{"formula": "Gd2(CO3)3", "sg": "I213", "xc": "r2SCAN", "average Bader charge of Gd [e]": 2.29, "average Bader charge of C [e]": 2.38, "average Bader charge of O [e]": -1.30}
{"formula": "monoclinic Pd₃NiSi₄", "sg": "P2₁/m", "xc": "r2SCAN", "electric field gradient Vzz at Ni [×10²¹ V/m²]": -1.58, "Ni quadrupolar asymmetry parameter ηQ": 0.04, "absolute value of eQV_zz/h at the nickel nucleus [MHz]": 6.20, "max. NQR freq. (Ni) [MHz]": 3.10}
{"formula": "monoclinic GaIrBa₆", "sg": "Pm", "xc": "r2SCAN", "E_form [eV/atom]": -0.20}
{"formula": "CuNiCoS4", "sg": "Imma", "xc": "r2SCAN", "volume-normalised absorption cross-section of a small spherical particle in water over 400–700 nm [μm²/μm³]": 15, "volume-normalised absorption cross-section of a small spherical particle in water over 700–1350 nm [μm²/μm³]": 4.8}